First-principles data

According to DFT-PBEsol, F6 Mg1 Zn2 in P-31m has an a of 5.108 Å, a lattice parameter c of 4.454 Å, a crystal density of 4.440 g/cc and a ⟨dNN⟩ of 2.027 Å.
Experimentally, Xe (fcc, Fm-3m) has a density of 3560 kg/m³. At the HSE06+D3 level, xenon in Im-3m shows an a of 5.268 Å, a crystal density of 2.982 g/cc, a ⟨dNN⟩ of 4.562 Å and a shortest interatomic distance involving Xe of 4.562 Å.
According to DFT-HSE06, Sr2AlNbO6 in P4/mmm has an a of 3.919 Å, a lattice parameter c of 7.790 Å, a crystal density of 5.428 g/cc, a ⟨dNN⟩ of 2.080 Å, a shortest Nb nearest-neighbour distance of 1.942 Å and a longest Nb bond length in the first coordination shell of 1.960 Å.
At the DFT-HSE06 level, Hg1 Mg1 Te6 Zn4 in P3m1 shows an a of 4.416 Å, a lattice parameter c of 21.87 Å, a crystal density of 5.630 g/cc and a ⟨dNN⟩ of 2.688 Å.